First-principles data

optB88-vdW//r2SCAN+rVV10 run on TiN(100) (clean surface), reaction WF6 → WF5* + F*, 1.16 nm² cell (remark: not checked against measurements; the path was followed in a higher electronic state) finished: reaction energy (from the separated reactants to the adsorbed products) = -4.39 eV
optB88-vdW//r2SCAN+rVV10 run on bare ruthenium(0001), reaction [C5H14NSi]* + Hf(NEtMe)4 → NEtMe* + [C5H14NSi]Hf(NEtMe)3* (Hf(NEtMe)4 = tetrakis(ethylmethylamido)hafnium) at a full inhibitor layer of (dimethylamino)trimethylsilane (bound by SiMe3(NMe2) → SiC5H14N* + ½ H2; 1.9 per nm²), 1.57 nm² cell (remark: not checked against measurements) finished: reaction energy (from the separated reactants to the adsorbed products) = -0.07 eV
rev-vdW-DF2 run on *CH3CN + *O → *CH2CN + *OH on Ni(111) (remark: not checked against measurements) finished: reaction energy (each species adsorbed separately) = 0.58 eV
rev-vdW-DF2//r2SCAN+rVV10 run on amorphous SiO2 with 4.1 OH per nm², reaction O-H* + MoO2Cl2 → O-MoO2Cl* + HCl at a full inhibitor layer of butylphosphonic acid (bound by BuPO3H2 + OH* → PC4H10O3* + H2O; 3.4 per nm²), less one molecule per cell,, 1.45 nm² cell (remark: not checked against measurements; one patch of a glass that a learned potential made; the slab has a lower form) finished: reaction energy (from the separated reactants to the adsorbed products) = -0.12 eV